DFT results

| crystal | theory | remark | result |
|---|---|---|---|
| Hf on S's site in free-standing monolayer 2H-WS2 | HSE06 | - | most stable charge with Fermi level in mid gap 0.00 e; highest stable charge 1 e; lowest stable charge 0.00 e |
| Zr on W's site beside O on Se's site in free-standing monolayer 2H-WSe2 | dielectric-dependent range-separated hybrid r²SCAN | - | most stable charge with Fermi level in mid gap -1 e; highest stable charge 1 e; lowest stable charge -2 e |
| C on S's site in free-standing monolayer 1T-SnS2 | dielectric-dependent range-separated hybrid r²SCAN | a further charge may be stable | most stable charge with Fermi level in mid gap 1 e; highest stable charge 1 e; lowest stable charge -1 e |
| Se-substitutional H in freestanding ML 2H-MoSe<sub>2</sub> | HSE06 | - | most stable charge with Fermi level in mid gap 0.00 e; highest stable charge 1 e; lowest stable charge -1 e |
| Ru adatom on free-standing monolayer 2H-MoTe<sub>2</sub> | dielectric-dependent range-separated hybrid r²SCAN | - | most stable charge with Fermi level in mid gap 0.00 e; highest stable charge 1 e; lowest stable charge -1 e |
| Hf on Mo's site beside a vacancy of S in free-standing monolayer 2H-MoS2 | r²SCAN+rVV10 | - | most stable charge with Fermi level in mid gap -1 e |
| C on Se's site in free-standing monolayer 1T-ZrSe2 | dielectric-dependent range-separated hybrid r²SCAN | - | most stable charge with Fermi level in mid gap -2 e; highest stable charge 2 e; lowest stable charge -2 e |
| (OH)_Se in free-standing monolayer InSe | HSE06 | - | most stable charge with Fermi level in mid gap 1 e; highest stable charge 1 e; lowest stable charge -1 e |